Simulation summary

## bare (100)-oriented germanium surface with asymmetric dimers in a primitive (2×2) pattern, surface Ge atom (bonded to 3 Ge, and to O of the adsorbate; 0.5 Å below the adsorbate-free surface's top heavy atom) beside intact adsorbed MoO2Cl2, adsorption density 0.78 nm⁻²
r2SCAN+rVV10 results
minimum bond distance r_min(Ge–Ge): 2.45 Å
longest Ge–Ge bond: 2.57 Å
substrate–adsorbate bond distance d(Ge–O): 1.99 Å